r²SCAN gives BeAg2GeTe3Se [P1] (+3% biaxial (001) strain at constant perpendicular cell length) a lowest optical phonon at the zone centre (negative if imaginary) of 30.17 cm⁻¹.
PBEsol predicts that ZrTi2Co6Sn3 [Immm] has a net moment of 0.50 μB per atom.
SevenNet-0 (machine-learned potential) predicts that Ag2Ga2SSe3 [C2] ((001) plane strained biaxially by +0.8%) (remark: without LO-TO splitting) has a top optical phonon of 288 cm⁻¹.
HSE06 gives ZnGa2S2Te2 [C2] (remark: without LO-TO splitting) a top optical phonon of 329 cm⁻¹.
PET-OMat-S (machine-learned potential) predicts that Sc4Au3In [R-3m] (at p = 1.5 GPa) has a lowest optical phonon at the zone centre (negative if imaginary) of 25.68 cm⁻¹.
HSE06 gives VW2C2N [Amm2] a calculated band gap of 0.00 eV.
HISS gives Ti3Ge [Pm-3m] (remark: doubtful) a mean Fermi velocity of 3.253 10⁵ m/s.
PBEsol predicts that In2AlN3 [P3m1] has a calculated band gap of 0.30 eV.